Ca3 F8 Zn1 [Cmmm] (-3.6% biaxial strain in the (100) plane, other dimensions held) was studied in MACE-MPA-0 (machine-learned potential), where its total energy per atom referenced to zero strain equals 24.34 meV per atom and its average of the two in-plane principal stresses (tension taken as positive) equals -7.698 GPa.

Within PBEsol, ordered Sc₀.₆In₀.₄N [C2/m] (-0.5% uniaxial strain along [001]) is found to have a total energy per atom referenced to zero strain of 0.359 meV per atom and a uniaxial stress (tension positive) of -1.710 GPa.

Within vdW-DF-cx, S1 Se1 Sn1 [P3̄m1] (-2.4% biaxial strain in the (0001) plane, other dimensions held) is found to have a total energy per atom referenced to zero strain of 13.07 meV per atom and an average of the two in-plane principal stresses (tension taken as positive) of -3.712 GPa.

Within PET-OMat-S (machine-learned potential), Ga3Al2Sb3Bi2 [R3m] (+2% biaxial strain in the (0001) plane, other dimensions held) is found to have a total energy per atom referenced to zero strain of 7.707 meV per atom and an average of the two in-plane principal stresses (tension taken as positive) of 1.858 GPa.

Within MACE-MPA-0 (machine-learned potential), rhombohedral Ba₂BiSbO₆ (+0.8% biaxial strain in the (10-10) plane) is found to have a total energy per atom referenced to zero strain of 0.409 meV per atom and an average of the two in-plane principal stresses (tension taken as positive) of 0.657 GPa.

Within PET-OMat-S (machine-learned potential), ordered Cd₀.₂₅Zn₀.₇₅Te [Cm] (-0.75% biaxial strain in the (001) plane) is found to have a total energy per atom referenced to zero strain of 0.693 meV per atom and an average of the two in-plane principal stresses (tension taken as positive) of -0.476 GPa.

Within PBE, Al1 In5 N6 [R3] (-3.6% biaxial strain in the (0001) plane, other dimensions held) (remark: doubtful) is found to have a total energy per atom referenced to zero strain of 42.35 meV per atom.

Within PET-MAD-S 1.6+D3(BJ) (machine-learned potential), rutile magnesium difluoride [P4₂/mnm] (-0.5% biaxial strain in the (001) plane) is found to have a total energy per atom referenced to zero strain of 0.336 meV per atom and an average of the two in-plane principal stresses (tension taken as positive) of -1.030 GPa.

ScTlS2 [P63/mmc] (+2% biaxial strain in the (10-10) plane) was studied in LDA, where its total energy per atom referenced to zero strain equals 6.359 meV per atom and its average of the two in-plane principal stresses (tension taken as positive) equals 2.395 GPa.

Within SevenNet-0 (machine-learned potential), ordered Hf₀.₅Ti₀.₅N [P4/mmm] (+1.5% shear strain between [110] and [001]) is found to have a total energy per atom referenced to zero strain of 0.600 meV per atom and a tangential stress of 1.194 GPa.

Se1 Sn3 Te2 [P3̄m1] (-0.75% biaxial strain in the (0001) plane) was studied in PBEsol, where its total energy per atom referenced to zero strain equals 0.759 meV per atom and its average of the two in-plane principal stresses (tension taken as positive) equals -0.551 GPa.

Ge2 Pd1 Sr1 Zn1 [I4̄m2] (+3% uniaxial strain along [100]) was studied in PET-OMat-S (machine-learned potential), where its total energy per atom referenced to zero strain equals 4.421 meV per atom and its uniaxial stress (tension positive) equals 2.432 GPa.

ordered W₀.₅Mo₀.₅N [P6̄m2] (+2% biaxial strain in the (0001) plane) was studied in PET-MAD-S 1.6 (machine-learned potential), where its total energy per atom referenced to zero strain equals 12.28 meV per atom and its average of the two in-plane principal stresses (tension taken as positive) equals 9.363 GPa.

Within r²SCAN+D3(BJ)-ATM, Mg2GaVP4 [I-4] (+1% biaxial strain in the (100) plane) is found to have a total energy per atom referenced to zero strain of 0.996 meV per atom and an average of the two in-plane principal stresses (tension taken as positive) of 0.735 GPa.

Within PET-OMat-S (machine-learned potential), δ′-dititanium nitride (-1% biaxial strain in the (100) plane) is found to have a total energy per atom referenced to zero strain of 2.813 meV per atom and an average of the two in-plane principal stresses (tension taken as positive) of -3.642 GPa.

ordered GaSe₀.₅S₀.₅ [P6̄m2] (-1.5% biaxial strain in the (0001) plane, other dimensions held) was studied in PET-OMat-S+D3(BJ) (machine-learned potential), where its total energy per atom referenced to zero strain equals 4.435 meV per atom and its average of the two in-plane principal stresses (tension taken as positive) equals -2.129 GPa.

CaMg2Bi2 [P-3m1] (-0.5% uniaxial strain along [1-100]) was studied in PET-OMat-S (machine-learned potential), where its total energy per atom referenced to zero strain equals 0.132 meV per atom and its uniaxial stress (tension positive) equals -0.268 GPa.

A 2D form of Ga1 In5 Se2 Te4 (+1% biaxial strain in its plane) was studied in PET-MAD-S 1.6 (machine-learned potential), where its total energy per atom referenced to zero strain equals 1.418 meV per atom and its average in-plane stress (tensile positive) equals 0.590 N/m.

ordered Cd₀.₅Zn₀.₅S [P3m1] (+2% biaxial strain in the (0001) plane) was studied in PET-MAD-S 1.6 (machine-learned potential), where its total energy per atom referenced to zero strain equals 5.733 meV per atom and its average of the two in-plane principal stresses (tension taken as positive) equals 2.020 GPa.

Within rigid-ion Morse (force field), columbite titanium(IV) oxide (-1.5% uniaxial strain along [001]) is found to have a total energy per atom referenced to zero strain of 2.391 meV per atom and a uniaxial stress (tension positive) of -4.917 GPa.

Within PBE, Sr2MgIrO6 [Fm-3m] (-3.6% biaxial strain in the (001) plane) (remark: not the ground state; doubtful) is found to have a total energy per atom referenced to zero strain of 29.16 meV per atom.

Ag2 Ba1 Pb1 [R3̄m] (-2% uniaxial strain along [0001]) was studied in PET-OMat-S (machine-learned potential), where its total energy per atom referenced to zero strain equals 0.758 meV per atom and its uniaxial stress (tension positive) equals -0.331 GPa.

Within PET-OMat-S (machine-learned potential), Cd3 Ni3 Te4 [Pm] (-1.6% biaxial strain in the (010) plane) is found to have a total energy per atom referenced to zero strain of 2.402 meV per atom and an average of the two in-plane principal stresses (tension taken as positive) of -1.021 GPa.

Within PBEsol, cubic strontium titanium trioxide (+2.25% shear strain between [110] and [001]) is found to have a total energy per atom referenced to zero strain of 2.115 meV per atom and a tangential stress of 2.566 GPa.

Within LDA, a 2D form of GaTe (gallium monotelluride) (-1.2% biaxial strain in its plane) is found to have a total energy per atom referenced to zero strain of 2.826 meV per atom and an average in-plane stress (tensile positive) of -1.043 N/m.

Within MEAM (force field), CoAl3 [Pm-3m] (+3% uniaxial strain along [111]) is found to have a total energy per atom referenced to zero strain of 6.486 meV per atom and a uniaxial stress (tension positive) of 4.998 GPa.

ordered InP₀.₅As₀.₅ [P4̄m2] (+2% biaxial strain in the (100) plane) was studied in GFN1-xTB (tight binding), where its total energy per atom referenced to zero strain equals 6.275 meV per atom and its average of the two in-plane principal stresses (tension taken as positive) equals 1.860 GPa.

Within MACE-MPA-0+D3(BJ) (machine-learned potential), Al1 Ga2 N3 [P3m1] (+4.5% biaxial strain in the (0001) plane, other dimensions held) is found to have a total energy per atom referenced to zero strain of 57.13 meV per atom and an average of the two in-plane principal stresses (tension taken as positive) of 17.05 GPa.

Within PBE, ordered Cd₀.₈Hg₀.₂S₀.₄Te₀.₆ [Cm] (-2% biaxial strain in the (100) plane) is found to have a total energy per atom referenced to zero strain of 5.338 meV per atom and an average of the two in-plane principal stresses (tension taken as positive) of -1.247 GPa.

Within PET-OMat-S (machine-learned potential), a 2D form of Cl6 Lu1 Y1 (+1.5% biaxial strain in its plane) is found to have a total energy per atom referenced to zero strain of 1.907 meV per atom and an average in-plane stress (tensile positive) of 0.391 N/m.

Within PET-MAD-S 1.6 (machine-learned potential), ordered Cd₀.₂₅Zn₀.₇₅S₀.₅Te₀.₅ [Cmm2] (+2% biaxial strain in the (010) plane) is found to have a total energy per atom referenced to zero strain of 6.317 meV per atom and an average of the two in-plane principal stresses (tension taken as positive) of 1.956 GPa.

Mo1 Si6 W2 [C222] (+1.2% biaxial strain in the (100) plane) was studied in PBEsol, where its total energy per atom referenced to zero strain equals 6.137 meV per atom and its average of the two in-plane principal stresses (tension taken as positive) equals 6.029 GPa.